Simulation summary

PBEsol on rescaled r2SCAN geometries gives a free-standing [10-10] nanowire (d = 0.75 nm) of Pt2Al3 in P-3m1 (20 atoms per repeat, as Al12Pt8, 300 K, current along the wire) (remark: not checked against measurements; partly reconstructed from the ideal cut; a lower structure may have been missed) a Sharvin conductance at a Fermi-level offset of -0.2 eV of 1.86 G₀, a Sharvin conductance at a Fermi-level offset of -0.1 eV of 1.91 G₀, a Sharvin conductance at a Fermi-level offset of +0.1 eV of 1.61 G₀ and a Sharvin conductance at a Fermi-level offset of +0.2 eV of 1.64 G₀.

r2SCAN gives a free-standing [001] nanowire (d = 1.32 nm) of zirconium disilicide (ZrSi2) in Cmcm (30 atoms per repeat, as Zr10Si20, 300 K, current along the wire) (remark: not checked against measurements) a conductance in the ballistic limit of 3.91 G₀, a ballistic conductance per unit cross-sectional area of 0.221 ×10¹⁵ S/m², a ratio of ballistic conductance per cross-sectional area to that of the bulk of 0.590 and an electrical conductivity normalized to the bulk value for the same constant relaxation time of 0.402.

PBEsol on rescaled r2SCAN geometries predicts that a free-standing [100] nanowire (d = 0.47 nm) of Cu3Al in Pmmn (with the a axis shorter than b, 6 atoms per repeat, as Al2Cu4, 300 K, current along the wire) (remark: not checked against measurements) has a conductance in the ballistic limit of 4.09 G₀, a ballistic conductance per unit cross-sectional area of 1.85 ×10¹⁵ S/m², a ratio of ballistic conductance per cross-sectional area to that of the bulk of 1.75 and an electrical conductivity normalized to the bulk value for the same constant relaxation time of 1.71.

PBEsol on rescaled r2SCAN geometries gives a free-standing 0.93 nm diameter [010] nanowire of Ru2Si in Pnma (21 atoms per repeat, as Ru14Si7, 300 K, current along the wire) (remark: not checked against measurements; functionals differ widely on its moments) a conductance in the ballistic limit of 3.46 G₀, a ballistic conductance per unit cross-sectional area of 0.396 ×10¹⁵ S/m², a ratio of ballistic conductance per cross-sectional area to that of the bulk of 0.528, an electrical conductivity normalized to the bulk value for the same constant relaxation time of 0.309 and a majority-spin fraction of the ballistic conductance of 59 %.

PBEsol on rescaled r2SCAN geometries predicts that a free-standing [100] nanowire (d = 1.47 nm) of OsAl in Pm-3m (38 atoms per repeat, as Al19Os19, 300 K, current along the wire) (remark: not checked against measurements; functionals differ widely on its moments) has a Sharvin conductance at a Fermi-level offset of -0.2 eV of 22.9 G₀, a Sharvin conductance at a Fermi-level offset of -0.1 eV of 19.8 G₀, a Sharvin conductance at a Fermi-level offset of +0.1 eV of 17.7 G₀ and a Sharvin conductance at a Fermi-level offset of +0.2 eV of 16.9 G₀.

r2SCAN predicts that a free-standing [10-10] nanowire (d = 0.46 nm) of Al3Ir in P6_3/mmc (8 atoms per repeat, as Al6Ir2, 300 K, current along the wire) (remark: not checked against measurements; partly reconstructed from the ideal cut; magnetic here, unlike the bulk, perhaps spuriously; very sensitive to the Fermi level) has a conductance in the ballistic limit of 1.11 G₀, a ballistic conductance per unit cross-sectional area of 0.523 ×10¹⁵ S/m², a ratio of ballistic conductance per cross-sectional area to that of the bulk of 2.23, an electrical conductivity normalized to the bulk value for the same constant relaxation time of 3.20 and a majority-spin fraction of the ballistic conductance of 54 %.

r2SCAN predicts that a free-standing [111] nanowire (d = 1.52 nm) of iridium (Ir) in Fm-3m (85 atoms per repeat, 300 K, current along the wire) (remark: not checked against measurements) has a conductance in the ballistic limit of 11.1 G₀, a ballistic conductance per unit cross-sectional area of 0.472 ×10¹⁵ S/m², a ratio of ballistic conductance per cross-sectional area to that of the bulk of 0.250 and an electrical conductivity normalized to the bulk value for the same constant relaxation time of 0.0507.

PBEsol + non-self-consistent spin-orbit coupling on rescaled r2SCAN geometries predicts that a free-standing [110] nanowire (d = 0.78 nm) of ditungsten nitride (W2N) in I4_1/amd (24 atoms per repeat, as W16N8, 300 K, current along the wire) (remark: not checked against measurements; partly reconstructed from the ideal cut; functionals differ widely on its moments; its moments gain little, and may vanish with more k-points; run without spin, though it may be magnetic) has a conductance in the ballistic limit of 1.82 G₀, a ballistic conductance per unit cross-sectional area of 0.298 ×10¹⁵ S/m², a ratio of ballistic conductance per cross-sectional area to that of the bulk of 0.338 and an electrical conductivity normalized to the bulk value for the same constant relaxation time of 0.110.